Calculated properties

CaLa4N4 (space group I4/m) was studied in DFT (r2SCAN), where its heat of formation equals -1.33 eV/atom.
CsKW3Mo3Se6 (space group P-6) (temperature: 300) was studied in Boltzmann equation in PET-MAD, on a structure that the potential relaxed and DFT didn't, where its mean lattice thermal conductivity κ_L at 300 K (BTE, machine learning potential) equals 1.90 W/m-K, its isotropic average of κ_l at 300 K in the absence of isotopic disorder (MLFF-based Boltzmann transport calculation) equals 1.94 W/m-K, its average phonon linewidth as a percentage of frequency at 300 K from a BTE calculation with a machine learning potential (MLP) equals 2.40 %, its proportion of lattice thermal conductivity due to interband phonon tunnelling at 300 K (Boltzmann transport, machine-learned interatomic potential) equals 5.19 %, its 4ph share of the total scattering rate of heat-carrying phonons at 300 K (phonon BTE with an ML potential) equals 12.5 % and its Λ at κ_cum/κ_L = 0.5 (MLP-based phonon BTE, 300 K) equals 17.7 nm.